| Formula | Case | Theory | Remark | Result |
|---|---|---|---|---|
| 2-atom Al cluster adsorbed on H-passivated Si(100)-2×1, one H bonded to every dimer atom | lowest-energy isomer located, incl. any surface reaction | PBEsol | the same calculation in r2SCAN+rVV10 missed its lab check; it reacts with the surface, and a lower structure may well be missing | binding energy per atom against isolated adatoms (positive if bound) 0.46 eV; energy per atom relative to the bulk metal 1.58 eV; binding energy per atom against free atoms (positive if bound) 2.23 eV |
| a 3-atom Ir cluster on bare TiN(100) | lowest form found, unreacted with the surface | RPBE | the same calculation in r2SCAN+rVV10 missed its lab check | binding energy per atom against isolated adatoms (positive if bound) 0.85 eV; energy to detach one atom as an isolated adatom 1.72 eV; energy per atom relative to the bulk metal 1.78 eV; binding energy per atom against free atoms (positive if bound) 4.75 eV |